formula	symmetry	system	theory	remark	result
Ni	Fm-3m, #225	S in an interstitial position, FM state, most stable position, S 6-fold coordinated to Ni	RPBE	-	net Bader charge of sulfur -0.57 e; QTAIM atomic basin volume of S 11.7 Å^3; S site moment, m(S) 0.01 μB; total magnetic moment change ΔM with respect to the pristine host -3.3 μB
zinc-blende ZnS	F-43m, #216	vacancy-Cl pair (V$_\text{Zn}$–Cl$_\text{S}$), net charge -1 e	r²SCAN	-	average net Bader charge of 3 sulfur atoms at a distance of 2.9 Å from the defect centre -0.89 e; average net Bader charge of 3 zinc atoms at a distance of 3.0 Å from the defect centre 0.98 e; average net Bader charge of 6 zinc atoms at a distance of 3.9 Å from the defect centre 0.93 e; average net Bader charge of 3 zinc atoms at a distance of 4.7 Å from the defect centre 0.93 e
β-Ga$_{2}$O$_{3}$	-	Zn-S pair (Zn$_\text{Ga}$–S$_\text{O}$), charge -1, on the O site with 3 Ga at 1.84 to 1.94 Å and the Ga site with 4 O at 1.84 to 1.87 Å, atom: S with 1 Zn at 2.21 Å, 2 Ga at 2.25 Å and 4 O at 2.85 to 2.86 Å, part of the defect	r²SCAN	-	ground-state q$_{Bader}$(S) -0.98 e
2H-WS2	P63/mmc	Mo on W's site next to interstitial H, 2H polytype, at the measured lattice, charge +1, atom: S with 2 W at 2.39 to 2.40 Å and 1 Mo at 2.40 Å, 2.4 Å from the defect	r²SCAN	-	ground-state q$_{Bader}$(S) -0.64 e; shift in the QTAIM atomic charge of S from its value in the defect-free crystal 0.04 e
additional S atom in a-TiN	-	in one cell, at the highest saddle of the easiest endless path, with nearby atoms Ti 2.22, Ti 2.25, Ti 2.32, Ti 2.39, Ti 2.47 Å away	r²SCAN	a learned potential made the glass	Bader effective charge of S -1.21 e; estimated partial volume per S atom 16.9 Å^3; maximum host-atom displacement (N atom) 1.65 angstrom
monoclinic HfO2	P21/c	S on O's site next to Zr on Hf's site, charge +2, on the O site with 3 Hf at 2.04 to 2.14 Å, atom: S with 1 O at 1.71 Å, 1 Zr at 2.50 Å and 4 Hf at 2.51 to 3.34 Å, part of the defect	r²SCAN	-	ground-state q$_{Bader}$(S) -0.11 e
hydroxylated monoclinic ZrO$_{2}$(-111) surface (4.5 bridging OH/nm²)	-	S atom (bonded to H and C, and to Zr of the surface; donating an H bond to O) of intact adsorbed BuSH, areal coverage of 0.75 per square nanometer	r²SCAN on r²SCAN+rVV10 geometries	at best metastable, as a reacted form is lower; a bond of the surface opens	ground-state partial charge on S from Bader analysis -0.30 e; Bader charge of S with the core hole (hole charge included) -0.19 e; gain in QTAIM electron population of the adsorbate due to the core hole (exaggerates the charge transfer) 0.23
zinc-blende GaAs	-	S-Mg pair (S$_\text{As}$–Mg$_\text{Ga}$), charge 0, atom: S with 3 Ga at 2.45 Å and 1 Mg at 2.49 Å, part of the defect	r²SCAN	-	ground-state q$_{Bader}$(S) -1.04 e